Simulation summary

DD-RSH-CAM+SOC gives CaF2 [P-62m] a theoretical band gap of 13.37 eV. Measurements on CaF2 (Fm-3m) find a band gap of 12.0 eV (298 K). r2SCAN+rVV10 predicts that Mo2O2Br7Cl [P1] has a theoretical band gap of 0.80 eV. DFT-HSE06 predicts that Ba2Sr2InGa3Al4 [I4mm] (+4.5% shear strain between [110] and [001]) has a theoretical band gap of 0.00 eV. DFT-HSE06 gives TaNbTi [Imma] (on the lattice of TaNbMn) (remark: doubtful: it relaxed to a cell whose proportions differ from the given one's by over 8%) a theoretical band gap of 0.00 eV. mTASK gives half-Heusler ZrPtPb (on the lattice of ZrPtSn) a theoretical band gap of 1.22 eV. DD-RSH-CAM predicts that MgAl2Se2S2 [P2] has a theoretical band gap of 4.17 eV. TASK gives BeZnGeTe4 [I-4] a theoretical band gap of 0.86 eV. r2SCAN+SOC predicts that WPt8 [I4/mmm] has a theoretical band gap of 0.00 eV.